Calculated properties

Within r²SCAN, interstitial H in an Mo(110)-electroded amorphous SiO2 stack with an areal O excess of 1.8 nm⁻² (interface 1, 7.1 Å from the electrode's outer plane, in the amorphous SiO2 film, 8.9×10¹³ /cm²) (remark: one site in one model; includes a wider rearrangement of the stack; only one void was searched; not checked against measurements) is found to have a ΔEf at the gate-electrode Fermi level, H2 molecules as reference of 1.01 eV.
Within RPBE, interstitial B at the metastable form of the coincidence interface of RuAl(110) with O-terminated α-quartz SiO2(0001) (area per solute 1.26 nm², supercell with 10:6 surface cells, rotation angle 0°, in-plane strains in SiO2 of 1.1% and -1%) (remark: not checked against measurements; an idealized interface, with no sites tried inside the SiO2; the partner has distorted; the clean interface may be only metastable; the host has moments that may be an artifact; the interface was relaxed in a higher electronic state) is found to have a segregation energy of the most favorable segregation site, with respect to an interstitial site in bulk RuAl (negative for binding) of -1.40 eV.
the gas-phase dissociative ionization e⁻ + CHFBr → CHF + Br⁺ + 2 e⁻ was studied in r2SCAN-D4//ωB97X-D3(BJ) (remark: not checked against measurements), where its Eth (thermochemical, 0 K) equals 14.92 eV.
Within PBE0-D3(BJ)/SMD//B3LYP-D4, the aqueous cleavage of the Si-O bond of Si(OSi(OH)3)2F-OSi(OH)3 (a cluster model of SiO2) by HF2⁻ (associative attack at 1 molar etchant, with 3 more water molecules included explicitly) (remark: this method missed its lab check) is found to have a Gibbs energy of activation at 25 °C taken as the largest increase from the reactants or any preceding minimum of 56.8 kJ mol⁻¹ and a log10 of the per-bond transition state theory rate in s⁻¹ at 25 °C in 1 M etchant of 2.8.
An O atom (bonded to 1 In, 1 Ga and 2 Zn; 3.84 Å from the defect) at interstitial H (charge +1; as a hydroxyl; nearest metals Zn at 2.5 Å, In at 2.6 Å, Ga at 2.6 Å, In at 3.3 Å and Ga at 3.4 Å) in amorphous phase of In-Ga-Zn-O with 4:2:3 cation stoichiometry was studied in LAK on r2SCAN geometries (remark: such values missed their lab check; a learned potential made the glass; includes a lasting rearrangement of the glass), where its ¹⁷O C_Q equals 1.27 MHz.
the gas-phase dissociative electron attachment e⁻ + GeMe2(iPr) → GeMe(iPr) + CH3⁻ was studied in ωB97M-V//ωB97X-D3(BJ) (remark: not checked against measurements), where its Eth (thermochemical, 0 K) equals 2.01 eV.
Within ωB97M-V//ωB97X-D3(BJ), the gas-phase dissociation AlH(PH3)⁻ → AlH⁻ + PH3 (remark: not checked against measurements) is found to have a ΔE_diss(0 K) of 0.28 eV.
Interstitial P in GeAsSe in Pnna (with the pure elements as reservoirs) was studied in rev-vdW-DF2 with HSE06 band edges (remark: a lower state may be missing; not checked against measurements), where its formation energy ΔEf with the Fermi level at the center of the bandgap equals 1.45 eV and its q minimizing the formation energy E_f(q) at EF = Eg/2 above the VBM equals -1 e.
the gas-phase protolysis Ir(EtCp)(chd) + CH3OH → Ir(CH3O)(chd) + EtCpH (EtCpH: 1-ethylcyclopentadiene, chd: 1,3-cyclohexadiene) was studied in ωB97X-D3(BJ), where its ΔrS(298 K, 1 bar) equals 33.9 J/(mol K) and its zero-point energy difference (products minus reactants) equals -2.5 kJ mol⁻¹.
Within HSE06 ΔSCF on r2SCAN+rVV10 geometries, a Hf atom (in Cl3Hf; bonded to 3 Cl, and to 2 O of the surface) of the adsorbed product of the step HfCl4 → HfCl3* + Cl* on In2O3(111) (bixbyite, clean surface) (adsorbed at an areal density of 0.56/nm²) (remark: not checked against measurements; the product may have lower forms; less sure for a transition metal in a compound) is found to have a XPS chemical shift of Hf 4f7/2 vs. Hf bonded to 4 Cl in HfCl4(g) of -2.65 eV.
A C atom (bonded to 2 H, O and C) of intact adsorbed SiMe3(OEt) on a-HfO2 (6.7 OH/nm²) (adsorbed at an areal density of 0.84/nm²) was studied in PBEsol ΔSCF on r2SCAN+rVV10 geometries (remark: not checked against measurements; one small patch, and a learned potential made the glass), where its core-level C 1s binding-energy shift (relative to C bonded to 2 H, O and C in gaseous SiMe3(OEt)) equals -1.02 eV.
Within RPBE on r2SCAN geometries, vacancy-mediated Cu diffusion in Nb4N3 in I4/mmm (replacing niobium, with a niobium-site vacancy as its partner) (remark: not checked against measurements; activation energies built on it missed their lab check) is found to have a migration energy in the (001) plane of 3.31 eV, an upper bound on the barrier to 3D long-range migration, Em of 3.64 eV and a peak energy of the highest impurity–vacancy exchange step, measured from the most strongly bound impurity–vacancy pair of 0.85 eV.
An O atom (bonded to 2 Ga and 1 Zn; 3.90 Å from the defect) at interstitial H (charge +1; as a hydroxyl; nearest metals Zn at 2.4 Å, Zn at 2.4 Å, Zn at 2.5 Å, Ga at 2.6 Å and Ga at 2.7 Å) in amorphous Ga-Zn mixed oxide with a molar Ga-to-Zn ratio of 1:1 was studied in HSE06 on r2SCAN geometries (remark: such values missed their lab check; a learned potential made the glass; includes a lasting rearrangement of the glass), where its ¹⁷O C_Q equals 5.62 MHz.
Within B2GP-PLYP-D3(BJ)//ωB97X-D3(BJ), e + BiBr → Bi+ + Br- + e (ion-pair production, gas phase) (remark: not checked against measurements; an atom's spin-orbit lowering may be too small) is found to have an Eth (thermochemical, 0 K) of 6.65 eV.
the reaction Al(N(CH3)2)(hfac)* → Al(N(CH3)2)* + hfac* on Al-terminated θ-CuAl2(001) (hfac: hexafluoroacetylacetonate) was studied in r2SCAN+rVV10//rev-vdW-DF2 (remark: this method puts whole depositions too far uphill; the surface itself rearranges), where its reaction energy E_rxn, non-interacting separate adsorbates equals 0.50 eV.
interstitial H in amorphous InGaZnO4 of low density (5.53 g/cm³) (Fermi level at the conduction band minimum, against ½H2) was studied in HISS (remark: a learned potential made the glass; not checked against measurements), where its standard deviation over samples of the formation energy at the most stable site, charge +1 equals 0.16 eV and its SD over samples of E_f at the most stable site (q = -1, hydride only at q = -1) equals 0.29 eV.
An O atom (neighbours Zn at 1.96 Å (which has 4 O), Ga at 1.98 Å (6 O), In at 2.19 Å (5 O), Zn at 2.28 Å (5 O)) in amorphous phase of In-Ga-Zn-O with 1:3:2 cation stoichiometry (non-defective cell, melt-quench realization 1, spectrum broadened by 1 eV, photon energies calibrated using the experimental ZnO peak) was studied in LAK with a full core hole on r2SCAN geometries (remark: not checked against measurements; a learned potential made the glass), where its peak absorption cross section at the oxygen K edge (1st peak out of 4) equals 1.15 Mb, its maximum cross-section σ_max of O K-edge absorption peak 2 of 4 equals 0.70 Mb, its σ_peak (O K-edge XAS, peak 3 of 4) equals 0.68 Mb and its absolute height of the 4th of 4 oxygen K-edge XAS peaks equals 0.40 Mb.
the gas-phase reaction Ru(PhEt)(C4H6) → Ru(PhEt) + butadiene (C4H6: butadiene, PhEt: ethylbenzene) was studied in ωB97M(2)//PBE0-D3(BJ) (remark: not checked against measurements; far from the other functionals), where its enthalpy of bond dissociation at 298 K equals 399.3 kJ mol⁻¹.
Within r2SCAN+rVV10, the reaction WF6 → WF5* + F* at a full inhibitor layer of aniline (bound by aniline → C6H6N* + ½ H2; 4.5 per nm²), less one molecule per cell, on TiN (100), bare (A = 1.78 nm² per cell) is found to have a Bader charge on the reacting W atom in the transition state of 2.48 e and a Bader charge on the reacting F atom in the transition state of -0.73 e.
Si-site Zn in sinoite (Si2N2O) (charge +1, spin 3/2, about C1 symmetry, nucleus: O with 1 Si at 1.58 Å and 1 Zn at 1.81 Å, 2.97 Å from the atom with the most spin) was studied in r2SCAN on HSE06 geometries (remark: not fully relaxed; in a test radical the isotropic part was over 25% off the all-electron value), where its isotropic hyperfine interaction with the oxygen-17 nucleus equals -4.85 MHz and its ¹⁷O axial hyperfine parameter b with A∥ = a + 2b equals -4.42 MHz.
Within r2SCAN+rVV10, the reaction HfCl4 → HfCl4* (between the inhibitors) at a full inhibitor layer of bis(dimethylamino)dimethylsilane (bound by SiMe2(NMe2)2 → SiC4H12N* + C2H6N*; 1.3 per nm²) on clean C54-TiSi2(001) surface (A = 1.57 nm² per cell) (remark: not checked against measurements; the slab has a lower form; the top may be a constrained point on the way into the layer) is found to have an ETS − E(separated reactants) of -0.39 eV and an energy barrier with respect to the adsorbed state of 0.07 eV.
Al2O3 in R-3c (corundum-type, under pure shear stress along [-1100] on (0001)) was studied in r²SCAN, where its separation of the aluminum–oxygen neighbours most extended by the load when sheared to 0% strain equals 1.967 angstrom, its separation of the aluminum–oxygen neighbours most extended by the load when sheared to 1.4% strain equals 1.982 angstrom, its separation of the aluminum–oxygen neighbours most extended by the load when sheared to 3.5% strain equals 2.006 angstrom, its separation of the aluminum–oxygen neighbours most extended by the load when sheared to 7% strain equals 2.054 angstrom, its separation of the aluminum–oxygen neighbours most extended by the load when sheared to 10.5% strain equals 2.111 angstrom and its separation of the aluminum–oxygen neighbours most extended by the load when sheared to 14% strain equals 2.181 angstrom.
Within scalar-relativistic Hartree-Fock, the molybdenum–rhodium neutral-atom pair in isolation (lowest-energy state found, with respect to the isolated atoms) (remark: not checked against measurements) is found to have an interatomic potential at 1.3 Å of 43.79 eV, an interatomic potential at 1.4 Å of 27.33 eV, an interatomic potential at 1.5 Å of 17.48 eV, an interatomic potential at 1.6 Å of 11.73 eV, an interatomic potential at 1.8 Å of 6.107 eV and an interatomic potential at 2 Å of 3.478 eV.
Within ωB97M-V/C-PCM//B3LYP-D4, the Ti(OH)3-NHTi(OH)3 + HBr reaction in water (Ti–N cleavage, cluster model of an oxidized Ti nitride surface) (extra explicit H2O: 3, etchant: 1 mol/L, preassociated, pathway: metal binds incoming ligand first) (remark: this method missed its lab check; the metal has fewer neighbors than in many solids, so may react far more easily than its film; the metal may hold too few waters; ωB97M-V's barriers on metals are below measured ones; forms with a further bridge, which can be much lower, were left out) is found to have a Gibbs energy of activation at 25 °C taken as the largest increase from the reactants or any preceding minimum of 34.9 kJ mol⁻¹ and a log10 of the Eyring rate constant per bond (s⁻¹) at 25 °C and 1 M preassociated etchant of 6.7.